Q: What does transition-state theory on HSE06-D3(BJ)//r2SCAN+rVV10 give for (1-ethyl-1,4-cyclohexadiene)(ethylbenzene)ruthenium adsorbed on a-HfO2 with an OH site density of 6.7 sites/nm² (lateral cell area: 1.19 nm²) (remark: not checked against measurements; crowded by its periodic images; one patch of a glass that a learned potential made)?
A: The Arrhenius activation energy for molecular desorption (250 °C) is 1.52 eV, the base-10 logarithm of the rate constant for desorption of the intact molecule in s⁻¹ at 150 °C is 0.7, the base-10 logarithm of the rate constant for desorption of the intact molecule in s⁻¹ at 250 °C is 4.2, the base-10 logarithm of the rate constant for desorption of the intact molecule in s⁻¹ at 350 °C is 6.5 and the base-10 logarithm of the rate constant for desorption of the intact molecule in s⁻¹ at 450 °C is 8.2.

Task: estimate the transition-state theory on rev-vdW-DF2//r2SCAN+rVV10 result for bis(acetylacetonato)dicarbonylruthenium adsorbed on a full inhibitor layer of (dimethylamino)trimethylsilane (bound by SiMe3(NMe2) + H* → SiC3H9* + C2H7N; 0.7 per nm²) on methylated a-SiO2 (SiOCH model) with 2.8 Si-CH3 and 1.4 OH per nm² (lateral cell area: 1.45 nm²) (remark: not checked against measurements; one patch of a glass that a learned potential made; the slab may have a lower form; with estimated vibrations).
Answer: Arrhenius activation energy for molecular desorption (250 °C) 0.79 eV, base-10 logarithm of the rate constant for desorption of the intact molecule in s⁻¹ at 150 °C 9.3, base-10 logarithm of the rate constant for desorption of the intact molecule in s⁻¹ at 250 °C 11.1 and base-10 logarithm of the rate constant for desorption of the intact molecule in s⁻¹ at 350 °C 12.3

Q: What does transition-state theory on optB88-vdW//r2SCAN+rVV10 give for tetrakis(ethylmethylamido)hafnium adsorbed on a full inhibitor layer of 3-hexyne (bound by hexyne → C6H9* + ½ H2; 3.4 per nm²), less one molecule per cell, on bare W(110) (1.48 nm² cell) (remark: not checked against measurements; with estimated vibrations)?
A: The Arrhenius activation energy for molecular desorption (250 °C) is 1.12 eV, the base-10 logarithm of the rate constant for desorption of the intact molecule in s⁻¹ at 150 °C is 7.1, the base-10 logarithm of the rate constant for desorption of the intact molecule in s⁻¹ at 250 °C is 9.7 and the base-10 logarithm of the rate constant for desorption of the intact molecule in s⁻¹ at 350 °C is 11.4.

Q: What does transition-state theory on rev-vdW-DF2//r2SCAN+rVV10 give for dicarbonyl(methylcyclopentadienyl)(nitrosyl)molybdenum adsorbed on β-Si3N4(0001) with 6.0 OH/nm² and 6.0 NH/nm² (lateral cell area: 1.50 nm²) (remark: not checked against measurements; the slab has a lower form)?
A: The Arrhenius activation energy for molecular desorption (250 °C) is 0.53 eV, the base-10 logarithm of the rate constant for desorption of the intact molecule in s⁻¹ at 150 °C is 11.4 and the base-10 logarithm of the rate constant for desorption of the intact molecule in s⁻¹ at 250 °C is 12.7.

Q: What does transition-state theory on rev-vdW-DF2//r2SCAN+rVV10 give for Mo(CO)6 adsorbed on a full inhibitor layer of 1,2,4-triazole (bound by triazole → C2H3N3*; 2.6 per nm²) on clean (110) surface of molybdenum (lateral cell area: 1.54 nm²) (remark: not checked against measurements; with estimated vibrations)?
A: The Arrhenius activation energy for molecular desorption (250 °C) is 0.37 eV, the base-10 logarithm of the rate constant for desorption of the intact molecule in s⁻¹ at 150 °C is 11.9 and the base-10 logarithm of the rate constant for desorption of the intact molecule in s⁻¹ at 250 °C is 12.8.

Task: estimate the transition-state theory on r2SCAN+rVV10 result for dichlorobis(cyclopentadienyl)hafnium adsorbed on clean (0001) surface of ruthenium (lateral cell area: 1.01 nm²).
Answer: Arrhenius activation energy for molecular desorption (250 °C) 2.08 eV, lg(A/s⁻¹) for desorption of the undissociated molecule, T = 250 °C 18.2, base-10 logarithm of the rate constant for desorption of the intact molecule in s⁻¹ at 150 °C -6.6, base-10 logarithm of the rate constant for desorption of the intact molecule in s⁻¹ at 250 °C -1.8, base-10 logarithm of the rate constant for desorption of the intact molecule in s⁻¹ at 350 °C 1.4 and base-10 logarithm of the rate constant for desorption of the intact molecule in s⁻¹ at 450 °C 3.7